DFT-r2SCAN predicts that In4PtRh3 (I4/mmm, tetragonal) has a rhodium 4d occupation number per atom of 8.5, a mean energy of the filled rhodium 4d states measured from the Fermi level of -2.43 eV, a platinum 5d occupation number per atom of 9.1, a mean energy of the filled platinum 5d states measured from the Fermi level of -3.74 eV, an indium 5s occupation number per atom of 0.9 and a mean energy of the filled indium 5s states measured from the Fermi level of -7.10 eV. DFT-r2SCAN predicts that TiWP2 (Imm2) has a titanium 3d occupation number per atom of 3.0, a mean energy of the filled titanium 3d states measured from the Fermi level of -2.40 eV, a tungsten 5d occupation number per atom of 5.2, a mean energy of the filled tungsten 5d states measured from the Fermi level of -3.26 eV, a phosphorus 3p occupation number per atom of 3.6 and a mean energy of the filled phosphorus 3p states measured from the Fermi level of -4.28 eV. r2SCAN+rVV10 predicts that K2Ag2PaSe4 (C2/m) has a potassium 3p occupation number per atom of 6.0, an occupied K 3p band center relative to the valence band maximum of -14.74 eV, a silver 4d occupation number per atom of 9.8, an occupied Ag 4d band center relative to the valence band maximum of -4.65 eV, a protactinium 6d occupation number per atom of 2.5 and a protactinium 5f occupation number per atom of 1.9. DFT-r2SCAN gives PtSiP (P21) a platinum 5d occupation number per atom of 8.7, an occupied Pt 5d band center relative to the valence band maximum of -4.85 eV, a silicon 3p occupation number per atom of 2.6, an occupied Si 3p band center relative to the valence band maximum of -4.07 eV, a phosphorus 3p occupation number per atom of 3.5 and an occupied P 3p band center relative to the valence band maximum of -4.20 eV. DFT-r2SCAN predicts that La2AuO2 (I4/mmm) has a lanthanum 5d occupation number per atom of 1.4, a mean energy of the filled lanthanum 5d states measured from the Fermi level of -4.52 eV, a lanthanum 4f occupation number per atom of 0.2, a mean energy of the filled lanthanum 4f states measured from the Fermi level of -4.18 eV, a gold 5d occupation number per atom of 9.7 and a mean energy of the filled gold 5d states measured from the Fermi level of -4.41 eV. DFT-r2SCAN gives La2NiRu2 (Immm) a ruthenium 4d occupation number per atom of 7.3 and a mean energy of the filled ruthenium 4d states measured from the Fermi level of -2.39 eV. DFT-r2SCAN predicts that LaYRhPt (Amm2) has a rhodium 4d occupation number per atom of 8.5, a mean energy of the filled rhodium 4d states measured from the Fermi level of -2.20 eV, a platinum 5d occupation number per atom of 9.0 and a mean energy of the filled platinum 5d states measured from the Fermi level of -3.49 eV. DFT-r2SCAN predicts that BiNbO4 (bismuth niobate) (C2, monoclinic) has a bismuth 6s occupation number per atom of 1.7, an occupied Bi 6s band center relative to the valence band maximum of -7.86 eV, a bismuth 6p occupation number per atom of 1.2, an occupied Bi 6p band center relative to the valence band maximum of -3.98 eV, a niobium 4d occupation number per atom of 2.6 and an occupied Nb 4d band center relative to the valence band maximum of -3.84 eV. DFT-r2SCAN gives Sr2Pt3GaGe4 (P-4m2) a germanium 4s occupation number per atom of 1.5, a mean energy of the filled germanium 4s states measured from the Fermi level of -8.91 eV, a germanium 4p occupation number per atom of 3.0 and a mean energy of the filled germanium 4p states measured from the Fermi level of -3.53 eV. r2SCAN+rVV10 predicts that Cs2La2CeSe6 (C2/m) has a cerium 4f occupation number per atom of 1.0, an occupied Ce 4f band center relative to the valence band maximum of -0.43 eV, a selenium 4p occupation number per atom of 4.7 and an occupied Se 4p band center relative to the valence band maximum of -1.05 eV. DFT-r2SCAN gives Ga4PdIr3Sr2 (P-4m2, tetragonal) an iridium 5d occupation number per atom of 8.3, a mean energy of the filled iridium 5d states measured from the Fermi level of -2.43 eV, a palladium 4d occupation number per atom of 9.3, a mean energy of the filled palladium 4d states measured from the Fermi level of -3.47 eV, a gallium 4s occupation number per atom of 1.3 and a mean energy of the filled gallium 4s states measured from the Fermi level of -6.83 eV. r2SCAN+U predicts that Ba4CaCu2O6(CO3) (Amm2) (remark: Its Cu is formally divalent, but has no moment here. Opposed spins weren't tried, and may lie lower and have a far wider gap, so this state and its values may be false) has an oxygen 2p occupation number per atom of 5.1 and an occupied O 2p band center relative to the valence band maximum of -2.73 eV. DFT-r2SCAN predicts that HgAg2HF6 (Pc, monoclinic) has a fluorine 2p occupation number per atom of 5.7 and an occupied F 2p band center relative to the valence band maximum of -3.99 eV. DFT-r2SCAN gives Mg2IrSi2 (C2/m) an iridium 5d occupation number per atom of 8.3, a mean energy of the filled iridium 5d states measured from the Fermi level of -3.61 eV, a silicon 3p occupation number per atom of 3.4 and a mean energy of the filled silicon 3p states measured from the Fermi level of -3.86 eV. DFT-r2SCAN gives Rh3MoV2 (P4/mmm, tetragonal) a vanadium 3d occupation number per atom of 3.8, a mean energy of the filled vanadium 3d states measured from the Fermi level of -1.94 eV, a molybdenum 4d occupation number per atom of 5.2, a mean energy of the filled molybdenum 4d states measured from the Fermi level of -2.79 eV, a rhodium 4d occupation number per atom of 8.2 and a mean energy of the filled rhodium 4d states measured from the Fermi level of -3.24 eV. DFT-r2SCAN gives Hf6C4P (Cmcm, orthorhombic) a hafnium 5d occupation number per atom of 2.9, a carbon 2p occupation number per atom of 3.4, a mean energy of the filled carbon 2p states measured from the Fermi level of -3.47 eV, a phosphorus 3p occupation number per atom of 3.8 and a mean energy of the filled phosphorus 3p states measured from the Fermi level of -4.38 eV.